Calculated properties

We ran PBEsol on a (11-20) slab of trigonal CrPtTe2 (space group P-3m1, No. 164) (slab thickness = 4.2 Å) and found that its mean distance to the nearest neighbour is 2.649 Å, its distance between the film's outermost nuclei is 2.706 Å and its shortest distance between two atoms is 2.643 Å.
When a (11-20) slab of hexagonal ordered Ta0.5Nb0.5C (space group P-6m2, No. 187) (slab thickness = 5.5 Å) is calculated with r²SCAN, the mean distance to the nearest neighbour is 2.078 Å, the distance between the film's outermost nuclei is 4.121 Å and the shortest distance between two atoms is 2.032 Å.
When a (111) slab of cubic Nb (space group Im-3m, No. 229) (slab thickness = 5.6 Å) is calculated with LDA, the mean distance to the nearest neighbour is 2.603 Å, the distance between the film's outermost nuclei is 4.110 Å and the shortest distance between two atoms is 2.587 Å.
We ran PBE on a (110) slab of B2 CoFe (space group Pm-3m, No. 221) (slab thickness = 8.0 Å) and found that its mean distance to the nearest neighbour is 2.413 Å, its distance between the film's outermost nuclei is 6.072 Å and its shortest distance between two atoms is 2.363 Å.
When a sheet of WO2 (space group R3m) (2 layers) is calculated with PBE+D3(BJ), the mean distance to the nearest neighbour is 2.052 Å, the height between the outermost atoms is 7.536 Å and the mean spacing of the layers is 5.052 Å.
We ran PBEsol on a (100) film of HfTiO4 (about 12 Å thick (on the ordered crystal's own axes), with Te for the outermost O) and found that its mean distance to the nearest neighbour is 1.971 Å, its height between the outermost atoms is 12.60 Å and its distance from a replaced site to the nearest atom of the rest of the film is 2.696 Å.
When a 2D form of monoclinic MgSn3O4 (space group Cm, No. 8) (2-layer slab) is calculated with PBE+D3(BJ), the mean distance to the nearest neighbour is 2.105 Å, the height between the outermost atoms is 19.76 Å and the mean spacing of the layers is 11.45 Å.
When a 2D form of monoclinic TaMoSe4 (space group Cm, No. 8) (2-layer slab) is calculated with PBE+D3(BJ), the mean distance to the nearest neighbour is 2.556 Å, the height between the outermost atoms is 9.616 Å and the mean spacing of the layers is 6.245 Å.
When a 2D form of rhombohedral TiSSe (space group R3m, No. 160) (1-layer slab) is calculated with PBE+D3(BJ), the mean distance to the nearest neighbour is 2.472 Å, the height between the outermost atoms is 3.127 Å and the lattice constant a is 3.377 Å.
When a (11-20) slab of rhombohedral HgSnCO (space group R3m, No. 160) (slab thickness = 10.9 Å) is calculated with PBE, the mean distance to the nearest neighbour is 2.056 Å, the distance between the film's outermost nuclei is 10.20 Å and the shortest distance between two atoms is 1.950 Å.
When a (001) slab of monoclinic Zn2Al3 (space group C2/m, No. 12) (slab thickness = 17.9 Å) is calculated with PBEsol, the mean distance to the nearest neighbour is 2.760 Å, the distance between the film's outermost nuclei is 16.74 Å and the shortest distance between two atoms is 2.737 Å.
We ran PBE on a (010) surface slab of TiRe (film thickness ~9 Å, {110}-oriented with respect to the parent cubic axes, Nb in place of the outermost Ti) and found that its mean distance to the nearest neighbour is 2.648 Å, its height between the outermost atoms is 7.108 Å and its distance from a replaced site to the nearest atom of the rest of the film is 2.674 Å.
When a (10-10) slab of cinnabar HgTe (slab thickness = 13.7 Å) is calculated with PBE, the mean distance to the nearest neighbour is 2.752 Å, the distance between the film's outermost nuclei is 13.44 Å and the shortest distance between two atoms is 2.694 Å.
We ran PBE+D3(BJ) on a 2D form of 1T-HfS2 (2-layer slab) and found that its mean distance to the nearest neighbour is 2.544 Å, its height between the outermost atoms is 8.715 Å and its mean spacing of the layers is 5.796 Å.
When a (10-10) slab of hexagonal Mg5In (space group P-62m, No. 189) (slab thickness = 9.6 Å) is calculated with PBEsol, the mean distance to the nearest neighbour is 3.095 Å, the distance between the film's outermost nuclei is 7.951 Å and the shortest distance between two atoms is 3.083 Å.
When a (11-20) slab of rhombohedral NaBiF4 (space group R-3m, No. 166) (slab thickness = 6.0 Å) is calculated with r²SCAN, the mean distance to the nearest neighbour is 2.253 Å, the distance between the film's outermost nuclei is 3.945 Å and the shortest distance between two atoms is 2.192 Å.
When the (110) surface of VCo2Sn (space group Fm-3m) (4.3 Å film) is calculated with PBE (remark: doubtful), the mean distance to the nearest neighbour is 2.356 Å and the shortest distance between two atoms is 2.244 Å.
When a (010) slab of NiTi martensite (slab thickness = 9.9 Å) is calculated with PBEsol, the mean distance to the nearest neighbour is 2.444 Å, the distance between the film's outermost nuclei is 7.810 Å and the shortest distance between two atoms is 2.427 Å.
We ran PBEsol on a (11-20) slab of rhombohedral ZnAl3C3 (space group R3m, No. 160) (slab thickness = 8.4 Å) and found that its mean distance to the nearest neighbour is 1.958 Å, its distance between the film's outermost nuclei is 6.875 Å and its shortest distance between two atoms is 1.920 Å.
We ran PBEsol on a (11-20) slab of CuPt-ordered In0.5Ga0.5Sb (space group R3m, No. 160) (slab thickness = 4.5 Å) and found that its mean distance to the nearest neighbour is 2.659 Å, its distance between the film's outermost nuclei is 3.042 Å and its shortest distance between two atoms is 2.607 Å.
When the (100) surface of InGaAsSb (space group Pmm2) (10.9 Å film) is calculated with PBE, the mean distance to the nearest neighbour is 2.616 Å, the distance between the film's outermost nuclei is 9.550 Å and the shortest distance between two atoms is 2.476 Å.
We ran PBE on a (11-20) slab of trigonal ordered InP0.5Sb0.5 (space group P3m1, No. 156) (slab thickness = 8.9 Å) and found that its mean distance to the nearest neighbour is 2.629 Å, its distance between the film's outermost nuclei is 7.732 Å and its shortest distance between two atoms is 2.531 Å.
We ran r2SCAN+D3(BJ) on a 2D form of orthorhombic GaTeCl (space group Pnnm, No. 58) (3-layer slab) and found that its mean distance to the nearest neighbour is 2.331 Å, its height between the outermost atoms is 19.63 Å and its mean spacing of the layers is 7.219 Å.
We ran PBE on a (001) slab of fcc Ni (slab thickness = 5.3 Å) and found that its mean distance to the nearest neighbour is 2.450 Å, its distance between the film's outermost nuclei is 3.410 Å and its shortest distance between two atoms is 2.450 Å.
When a (11-20) slab of trigonal MgGeN2 (space group P3m1, No. 156) (slab thickness = 9.6 Å) is calculated with PBEsol, the mean distance to the nearest neighbour is 1.855 Å, the distance between the film's outermost nuclei is 8.547 Å and the shortest distance between two atoms is 1.728 Å.
We ran PBE on a (100) surface slab of TaMo (approx. thickness 10 Å, Ti instead of the outermost Ta) and found that its mean distance to the nearest neighbour is 2.694 Å, its height between the outermost atoms is 7.888 Å and its distance from a replaced site to the nearest atom of the rest of the film is 2.680 Å.
When a (010) slab of orthorhombic WCrGe2Si2 (space group Amm2, No. 38) (slab thickness = 4.6 Å) is calculated with PBE (remark: doubtful), the mean distance to the nearest neighbour is 2.469 Å, the distance between the film's outermost nuclei is 2.908 Å and the shortest distance between two atoms is 2.354 Å.
When a (101) slab of tetragonal CoNiSi4 (space group P4/mmm, No. 123) (slab thickness = 6.2 Å) is calculated with PBE, the mean distance to the nearest neighbour is 2.295 Å, the distance between the film's outermost nuclei is 4.489 Å and the shortest distance between two atoms is 2.272 Å.
When a (010) slab of orthorhombic Nb2O5 (space group Pmmn, No. 59) (slab thickness = 19.3 Å) is calculated with PBEsol, the mean distance to the nearest neighbour is 1.863 Å, the distance between the film's outermost nuclei is 17.42 Å and the shortest distance between two atoms is 1.788 Å.
We ran PBE on the (001) surface of CaWO4 (space group I41/a) (8.6 Å film) and found that its mean distance to the nearest neighbour is 1.906 Å, its distance between the film's outermost nuclei is 7.662 Å and its shortest distance between two atoms is 1.783 Å.
When the (010) surface of In5Sn (space group C2/m) (3.4 Å film) is calculated with PBEsol, the mean distance to the nearest neighbour is 3.005 Å and the shortest distance between two atoms is 3.000 Å.
When a (101) slab of tetragonal Ta2Si (space group I4/mcm, No. 140) (slab thickness = 9.8 Å) is calculated with PBE, the mean distance to the nearest neighbour is 2.588 Å, the distance between the film's outermost nuclei is 8.266 Å and the shortest distance between two atoms is 2.533 Å.